We ran DFT (r2SCAN) on Rb3AgO (P63/mmc) and found that its modulus of rigidity is 3 GPa and its elastic modulus is 7 GPa.